Simulation summary

compound & space group & system & functional & result \\
\hline
Sr6AlGaO2 & Fm-3m & - & HSE06 & N(E) within ~0.4 eV of E_F 0.587 states/eV per atom; Γ-point frequency of the computational cell's topmost phonon branch 295.0 cm^-1 \\
La3Pt2NiIn3 & P31m & neutral Pt vacancy, 27-atom cell & PBEsol & N(E) within ~0.4 eV of E_F 0.708 states/eV per atom \\
Nb2Mo2S7Se & Cm & - & r2SCAN+D3(BJ) & N(E) within ~0.4 eV of E_F 0.470 states/eV per atom \\
Pd3AuBi2Sb6 & R-3 & - & SCAN+rVV10 & N(E) within ~0.4 eV of E_F 0.380 states/eV per atom \\
Pt2Si3 & P6_3/mmc & Na_{Si} center (6-fold site), 1/18 substitution & PBEsol & N(E) within ~0.4 eV of E_F 0.302 states/eV per atom \\
BaRh2P2 & I4/mmm & - & HSE06 & N(E) within ~0.4 eV of E_F 0.485 states/eV per atom \\
AgCrPd14 & P4/mmm & neutral V_{Pd} center (site 4 of 5), 32-site supercell & SCAN+rVV10 & N(E) within ~0.4 eV of E_F 1.196 states/eV per atom; spin polarization near the Fermi level 26.91 %; net μ_spin per cell 2.125 Bohr magnetons; maximum site-projected spin moment 3.323 Bohr magnetons \\
MgZr3N4 & I4/mmm & As substituting for N (next to 2 Mg and 4 Zr), 1 in 20 & r²SCAN & N(E) within ~0.4 eV of E_F 0.213 states/eV per atom \\